CH₃OH* dissociation to CH₂OH* + H* on CO/Mo(321) with 9.0 CO species/nm², surface cell area 1.11 nm² by harmonic transition-state theory on r2SCAN+rVV10//rev-vdW-DF2 (remark: the same calculation in rev-vdW-DF2 missed its lab check on clean surfaces' barriers; the layer rearranges into a higher form than its reference, and a lower one may exist; the layer has a lower arrangement that the search missed; the search may have missed a lower arrangement of the layer) → log10 of the site-normalized backward rate constant in s⁻¹ at unit coverages, 300 °C 3.8